Computed values

IrSe2 (#164), -1.2% equibiaxial strain in (0001) by PBE+D3(BJ) → cell parameter a 3.634 angstrom, cell length c 5.025 angstrom, ρ 10.12 g/cm³, average nearest-neighbor distance 2.483 angstrom, minimum distance from Ir to its nearest neighbors 2.483 angstrom, largest Ir–ligand distance in the first coordination shell 2.483 angstrom
BNaS2 (#26) by DFT (PBE) → cell parameter a 3.204 angstrom, cell parameter along the b axis 4.404 angstrom, cell length c 12.59 angstrom, ρ 1.831 g/cm³, average nearest-neighbor distance 2.054 angstrom
Ge2InSbTe5 (#164), +2.4% equibiaxial strain in (0001) by rev-vdW-DF2 → cell parameter a 4.335 angstrom, cell length c 33.72 angstrom, ρ 6.174 g/cm³, average nearest-neighbor distance 2.956 angstrom, minimum distance from In to its nearest neighbors 2.960 angstrom, largest In–ligand distance in the first coordination shell 3.138 angstrom [experiment: unstrained Ge2InSbTe5 (trigonal, P-3m1): density 6.4356 g/cm³ (X-ray density from lattice parameters)]
ordered Hg0.5Zn0.5S0.5Se0.5 (#160) by DFT (PBEsol) → cell parameter a 4.047 angstrom, cell length c 80.41 angstrom, ρ 6.587 g/cm³, average nearest-neighbor distance 2.432 angstrom